Computed values

Crystal, Symmetry, Case, measured, Theory, Remark, Result
rhombohedral Sn₂Ni₂Cu₃Ag, R3m, -, -, WC, -, density of electronic states g(E) within roughly 0.2 eV on either side of the Fermi level 0.401 states/eV per atom
orthorhombic IrFeP, Amm2, -, -, RPBE, -, calculated Eg 0.00 eV
orthorhombic Ga₂ZnS₂Se₂, Cmm2, -, -, SevenNet-0+D3(BJ) (machine-learned potential), -, bulk elastic modulus 48 GPa
C14 Ru₂Sc, -, +0.75% isotropic strain within the (101̄0) plane, -, DFT (r2SCAN), -, volume per atom 16.3 A^3/atom
4H-ZnS, P6₃mc, -1.5% isotropic strain within the (0001) plane, "unstrained ZnS (4H, P63mc): band gap 3.85 eV", hybrid DFT (HSE06), -, calculated minimum vertical band gap 3.221 eV
orthorhombic ordered InTe₀.₂₅Se₀.₂₅S₀.₅, Fmm2, -, -, DFT (PBE), doubtful: the gap is so narrow that the bands may be crossed or inverted, calculated Eg 0.04 eV
orthorhombic TiSO₅, Pnma, shear strain of +4.5% between the [100] and [001] directions, -, DFT (PBE), -, mean nearest-neighbour distance 1.572 Å; minimum first-shell coordination distance d_min of Ti 1.794 Å; first-shell Ti bond distance (max.) 2.199 Å
monoclinic AlIn₂P₃, Cc, -, -, DFT (PBEsol), -, lattice parameter a 7.019 Å; lattice parameter b 12.17 Å; lattice constant c 7.018 Å; density ρ 4.105 g/cm^3; mean nearest-neighbour distance 2.425 Å; lattice angle β of the conventional cell 109.4 °
cubic Zn₃V, Pm3̄m, -4.5% isotropic strain within the (001) plane, -, DFT (r2SCAN), without LO-TO splitting, maximum zone-center phonon frequency (no LO-TO splitting) 313 1/cm
monoclinic SnHfS₂Se₂, P2/m, +1% isotropic strain within the (100) plane, -, LAK, -, DOS at EF 0.027 states/eV per atom
tetragonal NbTiC₂, P4/mmm, -, -, AM05, -, density of electronic states g(E) within roughly 0.2 eV on either side of the Fermi level 0.319 states/eV per atom; average Fermi velocity 6.423 10⁵ m/s
cubic SnHfSr₂O₆, Fm3̄m, -, -, DFT (PBE), -, effective mass of electrons 0.34 m₀
ThOs2B2, Fddd, +0.5% biaxial strain in the (010) plane, -, DFT (r2SCAN), -, first-shell B bond distance (max.) 2.169 Å; strain along the (010) plane normal -0.377 %
rhombohedral ordered Zr₀.₅Ti₀.₅N, R3̄m, +2% isotropic strain within the (0001) plane, -, DFT (PBEsol), -, density of electronic states g(E) within roughly 0.2 eV on either side of the Fermi level 0.402 states/eV per atom; strain energy Es 11.77 meV per atom; average of the two in-plane principal stresses (tension taken as positive) 8.965 GPa
Cu2In2S3Se, C2, +1% uniaxial strain along [010], "CuInS1.5Se0.5 (alloy, I-42d): band gap 1.3 eV (film, spray pyrolysis)", r2SCANh+D4, -, calculated Eg 0.92 eV
wurtzite ZnO, -, under an applied pressure of 8 GPa, "ZnO (hexagonal, P63mc) at ambient pressure: band gap 3.3 eV", DFT (r2SCAN), -, calculated Eg 1.30 eV
trigonal Al₇Cu₃Co₄, P3m1, -1.6% axial strain in the [112̄0] direction, -, DFT (PBE), -, volume per atom 13.1 A^3/atom
cubic TlCsCl₃, Fm3̄m, -3% axial strain in the [111] direction, unstrained TlCsCl3 (double perovskite): band gap 2.5 eV (indirect), DFT-LDA, -, calculated Eg 0.36 eV
cubic AlPd₃, Pm3̄m, constrained to the Ni₃Al lattice, -, DFT (PBEsol), -, mean nearest-neighbour distance 2.488 Å; mean Pd-site bond distance (CN = 12) 2.488 Å
Ta3WC2N2, Cm, -, -, TPSS, -, density of electronic states g(E) within roughly 0.2 eV on either side of the Fermi level 0.387 states/eV per atom
cubic VN, Fm3̄m, constrained to the NbN lattice, -, DFT (PBEsol), -, density of electronic states g(E) within roughly 0.2 eV on either side of the Fermi level 1.268 states/eV per atom; average Fermi velocity 2.939 10⁵ m/s; spin polarization near EF 44.96 %; maximum local spin moment 0.714 μB
monoclinic ordered In₀.₅Ga₀.₅As, Cm, +2.4% axial strain in the [100] direction, -, DFT (PBE), -, strain energy Es 3.805 meV per atom; uniaxial normal stress (compression negative) 1.954 GPa
cubic SrTiO3, Pm-3m, -, -, PBE+rVV10L, -, energy per atom referenced to the P4mm structure 0.55 meV per atom
CaHg5, F-43m, -, -, DFT (PBE), -, density ρ 10.73 g/cm^3; mean nearest-neighbour distance 3.229 Å; lattice parameter a 8.643 Å; mean first-shell distance ⟨R⟩ for the Hg site 3.283 Å